We ran ωB97M-V/C-PCM//B3LYP-D4 on Si-Si oxidation by HO2⁻(aq) at Si(OH)F-Si (edge of H-passivated Si10 cage, Si(100) cluster model) (3 more waters included explicitly, 1 mol dm⁻³ etchant, oxidation proceeds stepwise) (remark: this method missed its lab check; the change with temperature is unreliable; rough, as its top isn't a saddle) and found that its log10 of the Eyring rate constant per bond (s⁻¹) at 80 °C and 1 M etchant is 6.7.
We ran r2SCAN-D4/SMD//B3LYP-D4 on hydrolysis of the Si–N bond in the SiCN cluster model Si(CH3)2(NH2)-NHSiH3 by H2O in aqueous solution (in neat water with 3 additional explicit waters, direct route without adduct formation) (remark: this method missed its lab check; the change with temperature is unreliable; a lower path may exist; ωB97M-V's Si-N barriers are far below those from measured etch rates) and found that its lg(k/s⁻¹) per bond from Eyring theory in pure H2O at 80 °C is -4.8 and its lg(k/s⁻¹) per bond from Eyring theory in pure H2O at 160 °C is -3.2.
We ran r2SCAN-D4/SMD//B3LYP-D4 on Si–N scission by HF(aq) at SiF2-NH in cyclo-SiF2NH(SiH2NH)2 (Si3N4 cluster model) (microsolvated by 3 extra waters, 1 mol/L etchant, associative route) (remark: this method missed its lab check; the change with temperature is unreliable; ωB97M-V's Si-N barriers are far below those from measured etch rates) and found that its log10 of the Eyring rate constant per bond (s⁻¹) at 80 °C and 1 M etchant is 4.6.
When attack by HF2⁻(aq) on the SiON model cluster Si(NHSiH3)(OSiH3)(OH)-OSiH3 with rupture of the Si–O bond (microsolvated by 3 extra waters, 1 mol/L etchant, associative route) is calculated with PBE0-D3(BJ)/SMD//B3LYP-D4 (remark: this method missed its lab check; the change with temperature is unreliable), the log10 of the Eyring rate constant per bond (s⁻¹) at 80 °C and 1 M etchant is 3.7.
When W–O bond cleavage in WO2(OH)-OWO2OH (a cluster model of WO3) by H2O2 in aqueous solution with the reagent's O–O bond left intact (3 additional explicit waters, etchant concentration 1 mol/L, via initial coordination of the entering group to the metal) is calculated with LC-ωPBE-D3(BJ)/SMD//B3LYP-D4 (remark: this method missed its lab check; the change with temperature is unreliable; a lower path may exist; the metal has fewer neighbors than in many solids, so may react far more easily than its film; the metal may hold too few waters; ωB97M-V's barriers on metals are below measured ones; forms with a further bridge, which can be much lower, were left out), the log10 of the Eyring rate constant per bond (s⁻¹) at 80 °C and 1 M etchant is 3.3.
We ran DLPNO-CCSD(T)/CBS//B3LYP-D4 plus ωB97M-V/SMD solvation on the Si–N bond-breaking reaction between OH⁻ and a cluster mimicking silicon nitride (Si(NH2)2(OH)-NH2) under aqueous conditions (microsolvated by 3 extra waters, 1 mol/L etchant, associative route) (remark: this method missed its lab check; the change with temperature is unreliable; ωB97M-V's Si-N barriers are far below those from measured etch rates) and found that its log10 of the Eyring rate constant per bond (s⁻¹) at 80 °C and 1 M etchant is 1.0.
When the aqueous cleavage of the Ge-O bond of GeCl3-OGeH3 (a cluster model of GeO2) by F⁻ (3 further explicit waters, etchant at 1 mol/L, associative path) is calculated with r2SCAN-D4/SMD//B3LYP-D4 (remark: this method missed its lab check; the change with temperature is unreliable; rough, as its top isn't a saddle), the log10 of the Eyring rate constant per bond (s⁻¹) at 80 °C and 1 M etchant is 5.2.
We ran PBE0-D3(BJ)/SMD//B3LYP-D4 on Si nitride Si-N scission by H3PO4 (Si(OH)2F-NHSiH3 cluster, aqueous phase) (microsolvated by 3 extra waters, 1 mol/L etchant, associative route) (remark: this method missed its lab check; the change with temperature is unreliable; ωB97M-V's Si-N barriers are far below those from measured etch rates) and found that its log10 of the Eyring rate constant per bond (s⁻¹) at 80 °C and 1 M etchant is 6.7 and its log10 of the Eyring rate constant per bond (s⁻¹) at 160 °C and 1 M etchant is 5.8.
We ran r2SCAN-D4/SMD//B3LYP-D4 on the aqueous cleavage of the Ge-H bond of Ge(GeH3)3-H (a cluster model of germanium) by HF2⁻ (3 further explicit waters, etchant at 1 mol/L, direct path with no adduct) (remark: this method missed its lab check; the change with temperature is unreliable; ωB97M-V's barriers for Ge and SiGe are far above those from measured etch rates) and found that its log10 of the Eyring rate constant per bond (s⁻¹) at 80 °C and 1 M etchant is -6.7.
When the aqueous cleavage of the Si-O bond of Si(OH)-O at a corner of the cage Si4O6, whose other corners bear H (a cluster model of SiO2) by HF with H3O⁺ (reactants plus 3 explicit H2O, preformed etchant complex conc. 1 M, associative mechanism) is calculated with ωB97M-V/C-PCM//B3LYP-D4 (remark: this method missed its lab check; the change with temperature is unreliable), the log10 of the Eyring rate constant per bond (s⁻¹) at 80 °C and 1 M preassociated etchant is 1.7.
When Si-O bond breaking by HF(aq) in a cluster model of HSQ (SiH2(OSiH3)-OSiH3) (microsolvated by 3 extra waters, 1 mol/L etchant, associative route) is calculated with DLPNO-CCSD(T)/CBS//B3LYP-D4 plus ωB97M-V/SMD solvation (remark: this method missed its lab check; the change with temperature is unreliable), the log10 of the Eyring rate constant per bond (s⁻¹) at 80 °C and 1 M etchant is 1.6.
We ran r2SCAN-D4/SMD//B3LYP-D4 on the aqueous cleavage of the Sn-O bond of Sn(CH3)(OH)2-OSn(OH)2CH3 (a cluster model of a tin-oxo resist) by acid hydrolysis with H3O⁺ (3 more waters included explicitly, 1 mol dm⁻³ etchant, proceeds by hydrolysis) (remark: this method missed its lab check; the change with temperature is unreliable; rough, as its top isn't a saddle; the metal has fewer neighbors than in many solids, so may react far more easily than its film; the metal may hold too few waters; ωB97M-V's barriers on metals are below measured ones; forms with a further bridge, which can be much lower, were left out) and found that its log10 of the Eyring rate constant per bond (s⁻¹) at 80 °C and 1 M etchant is 11.0 and its log10 of the Eyring rate constant per bond (s⁻¹) at 160 °C and 1 M etchant is 11.4.
We ran LC-ωPBE-D3(BJ)/SMD//B3LYP-D4 on the aqueous oxidation of the Ge-Si bond of GeHF2-SiH3 (a cluster model of SiGe) by peracetic acid (3 further explicit waters, etchant at 1 mol/L, multistep oxidation) (remark: this method missed its lab check; the change with temperature is unreliable; ωB97M-V's barriers for Ge and SiGe are far above those from measured etch rates) and found that its log10 of the Eyring rate constant per bond (s⁻¹) at 80 °C and 1 M etchant is -2.3.
When hydrolytic Si–N scission by liquid H2O in a Si(NH2)3-NHSiF3 cluster representing silicon nitride (3 additional explicit water molecules, pure water, associative mechanism) is calculated with ωB97M-V/C-PCM//B3LYP-D4 (remark: this method missed its lab check; the change with temperature is unreliable; probably overstates the barrier, as another protonated group would leave first; ωB97M-V's Si-N barriers are far below those from measured etch rates), the lg(k/s⁻¹) per bond from Eyring theory in pure H2O at 80 °C is -1.5 and the lg(k/s⁻¹) per bond from Eyring theory in pure H2O at 160 °C is -0.4.
When the acidic hydrolysis of Si(SiH3)3–Br (a cluster model for Si after halogen-based etching) at its Si–Br bond by H3O⁺ in water (microsolvated by 3 extra waters, 1 mol/L etchant, associative route) is calculated with DLPNO-CCSD(T)/CBS//B3LYP-D4 plus ωB97M-V/SMD solvation (remark: this method missed its lab check; the change with temperature is unreliable; rough, as its top isn't a saddle; probably too high, as the hydronium must stay beside the bond), the log10 of the Eyring rate constant per bond (s⁻¹) at 80 °C and 1 M etchant is -3.9 and the log10 of the Eyring rate constant per bond (s⁻¹) at 160 °C and 1 M etchant is -2.7.
When the aqueous cleavage of the Ga-O bond of Ga(OH)2(H2O)-OZn(OH)(H2O)2 (a cluster model of an oxide of In, Ga, Zn or Sn, such as IGZO or ITO) by HF2⁻ (3 further explicit waters, etchant at 1 mol/L, a path on which the metal first binds the new group) is calculated with r2SCAN-D4/SMD//B3LYP-D4 (remark: this method missed its lab check; the change with temperature is unreliable; the metal has fewer neighbors than in many solids, so may react far more easily than its film; the metal may hold too few waters; ωB97M-V's barriers on metals are below measured ones; forms with a further bridge, which can be much lower, were left out), the log10 of the Eyring rate constant per bond (s⁻¹) at 80 °C and 1 M etchant is 8.5.